ZrHfN2 (P4/mmm), (110) surface, 9.1 Å film | DFT-r2SCAN | density of states within about 0.2 eV of the Fermi level 0.408 states/eV per atom
MnPtAs(110) (F4̄3m), d_slab = 6.3 Å | DFT-PBEsol | calculated band gap 0.00 eV
CdHgZn₆Se₈ (Cm) | SevenNet-0 (machine-learned potential) | volume 25.2 Å³ per atom
Be3ZnS2Te2 (R3m), (11-20) surface, 9.6 Å film | vdW-DF-cx | electron affinity 3.67 eV
TaNb₂HfC₃ (R3m), neutral missing C atom (VC) (next to 3 Hf and 3 Ta), 28 atoms per supercell | DFT-PBE | mean outward shift of the defect site's first shell of neighbours 0.054 Å | largest shift of a host atom 0.083 Å
WSeTe, As substituting for Se (AsSe) in a sheet, 1 out of 12 | DFT-PBE | calculated widest gap near the Fermi level 1.116 eV
Sb₂STe₂ (R3m), Se substituting for S (SeS), 1 out of 7 | PBE+D3(BJ) | lattice constant a 4.148 Å | lattice constant c 29.11 Å | mean distance from the doped site to its 3 nearest neighbours 2.849 Å | change in volume per atom 0.632 %
As₁₅Te (Cm), large pair separation | DFT-PBEsol | interaction energy of the pair (negative for attraction) -0.150 eV